Computed values

- ordered Zr0.25Ti0.75Se2 [R-3m, rhombohedral]: r²SCAN+D3(BJ) density of states within about 0.4 eV of the Fermi level 0.225 states/eV per atom